Calculations on hexagonal ZrO (P-62m) with HSE12 yield a softest optical mode frequency at q = 0 (negative if unstable) of 198.1 cm-1.

Calculations on SnAs₂O₆F₂ (P3̄m1) with SevenNet-0+D3(BJ) (machine-learned potential) yield a softest optical mode frequency at q = 0 (negative if unstable) of -124.0 cm-1.

With PBEsol, we obtain for InAl₄PAs₄ (Imm2) a softest optical mode frequency at q = 0 (negative if unstable) of 52.01 cm-1.

Calculations on MgYCuZn (F4̄3m) (at the lattice parameters of MgScCuZn) with HSE06 yield a softest optical mode frequency at q = 0 (negative if unstable) of 122.0 cm-1.

With HSE06, we obtain for Pt2Mo-type VNi2 (Immm) (-2.4% biaxial strain in the (001) plane, other dimensions held) a softest optical mode frequency at q = 0 (negative if unstable) of 204.0 cm-1.

With Stillinger-Weber (force field), we obtain for Hg₆S₃Se₂Te (P3m1) a softest optical mode frequency at q = 0 (negative if unstable) of 22.38 cm-1.

With r2SCAN, we obtain for Li₂TlAsI₆ (R3̄) a softest optical mode frequency at q = 0 (negative if unstable) of 30.49 cm-1, a mean clamped-ion dielectric constant of 5.280 and a mean long-wavelength refractive index of 2.298.

With HSE06, we obtain for ZrTiAg (I4mm) (ε_[100] = +1%, uniaxial) a softest optical mode frequency at q = 0 (negative if unstable) of 123.0 cm-1.